trigonal MoSSe (space group No. 156); DFT-LDA (remark: doubtful: it includes the strain energy of another functional's geometry); energy relative to the P-6m2 order with 35% unlike pairs -2.277 meV/atom
orthorhombic VIn2PO8 (space group No. 38), +3.6% biaxial strain in the (001) plane, other dimensions held; HSEsol; calculated smallest direct gap 4.264 eV
cubic Ni2CoW (space group No. 216); EAM (force field); volume 12 Å³/atom
monoclinic InSc2BN4 (space group No. 10); PET-OMat-S (machine-learned potential); bulk modulus 97 GPa
tetragonal VInO4 (space group No. 88), -1.5% uniaxial strain along [110]; mBJ; calculated smallest direct gap 2.797 eV
monoclinic AlGaIn2Sc4N8 (space group No. 8), +3% uniaxial strain along [010]; DFT-LDA (remark: doubtful); electron effective mass 0.43 m_e
trigonal Al4TeSe2S (space group No. 156), +1.6% uniaxial strain along [1-100], other dimensions held; HSE06@PBE; calculated band gap 1.2 eV
tetragonal ordered ZnS0.5Se0.5 (space group No. 115); HSE06@PBE; calculated smallest direct gap 2.679 eV
RuIr2TaO8 (space group Cmm2); LAK; density of states within about 0.4 eV of the Fermi level 0.266 states/eV per atom; spin polarisation near the Fermi level 12.34 %; largest spin moment on one atom 1.142 μB
tetragonal Hf2SrBaO6 (space group No. 123); DFT (PBEsol); lattice constant a 4.125 Å; lattice constant c 8.249 Å; density 8.020 g/cm³; mean distance to the nearest neighbour 2.224 Å; shortest distance from O to its first shell of neighbours 2.035 Å; longest distance from O to its first shell of neighbours 2.089 Å
CaZn3O4 (space group Pmm2); r2SCAN meta-GGA; hole mass (harmonic mean over directions) 5.065 m_e; energy relative to the I-42m order 11.92 meV/atom
In3P2As (space group Pmm2), -1% biaxial strain in the (001) plane; PBE0; calculated smallest direct gap 1.670 eV
tetragonal Ca2SrF6 (space group No. 139), +1% biaxial strain in the (001) plane; PET-MAD-S 1.6 (machine-learned potential); volume 15 Å³/atom
hexagonal W3Ta2CN4 (space group No. 187); PET-OMat-S (machine-learned potential); volume 11 Å³/atom
TiWO5 (space group Amm2), -3.6% biaxial strain in the (001) plane; DFT (PBEsol); density of states within about 0.2 eV of the Fermi level 0.095 states/eV per atom; mean in-plane stress, positive in tension -17.73 GPa
trigonal NbTaSSe3 (space group No. 156); DFT-LDA (remark: doubtful: it includes the strain energy of another functional's geometry); formation energy -1.0 eV/atom